Simulation summary

* wurtzite gallium(III) nitride, B-for-Ga substitution paired with the Ga vacancy, charge 0, spin 3/2, about C1 symmetry, nucleus: Ga with 4 N at 1.92 to 1.99 Å, 3.62 Å from the atom with the most spin: DD-PBE0 on HSE06 geometries (remark: the isotropic part lacks core polarization) isotropic hyperfine parameter a(⁶⁹Ga) -32.9 MHz, b(⁶⁹Ga) (axial hf term, A∥ = a + 2b) 0.24 MHz